## Hf₀.₅Zr₀.₅O₂ + 9.38 at.% Sc + 9.38 at.% V (cation basis), orthorhombic Pbca, antipolar, stress-free, Hf₁₃Zr₁₃Sc₃V₃O₆₄ SQS supercell, one configuration
r2SCAN+rVV10 results
effective coordination number of V: 5.1
mean bond distance of V to its bonded neighbours: 1.896 Å
effective coordination number of O: 3.3
mean bond distance of O to its bonded neighbours: 2.099 Å